First-principles data

At the DFT-HSE06 level, C<sub>7</sub>H<sub>14</sub>ClN<sub>10</sub>NdO<sub>6</sub> in P-1, no. 2 (remark: 4f levels left out) shows a calculated band-gap energy of 5.3 eV.
According to DFT-HSE06, CsKTl<sub>2</sub>I<sub>4</sub> in P2/m, no. 10 has a calculated band-gap energy of 3.6 eV.
According to DFT-r2SCAN, La<sub>2</sub>AgAl<sub>5</sub> in Cmcm, no. 63 has a calculated band-gap energy of 0.0 eV.
According to DFT-r2SCAN, Ag<sub>4</sub>In in Fdd2, no. 43 has a calculated band-gap energy of 0.0 eV.